Task: estimate the r2SCAN with HSE06 band edges result for iron at the indium position (Fe_In) in orthorhombic AlIn2N3 (#36).
Answer: no. of unpaired e⁻ (charge +3) 2, no. of unpaired e⁻ (charge +2) 3, no. of unpaired e⁻ (charge +1) 4 and no. of unpaired e⁻ (charge 0) 5